crystal  symmetry  functional  remark  result
Cs2Na4Te3  I4/mmm  HSE06 under pressure (with r2SCAN's cells and pressures)  -  HSE06 hydrostatic gap deformation potential ∂Eg/∂ln V -3.03 eV; derivative of the minimum direct HSE06 bandgap with respect to ln V -3.36 eV
FeSb2O6  Immm  r2SCAN+U  the magnetic order is undecided  largest atom-resolved magnetic moment 3.47 μ_B; saturation magnetic polarisation Js 0.00 T; energy of the lowest non-ferromagnetic order relative to the ferromagnetic state -1 meV per magnetic atom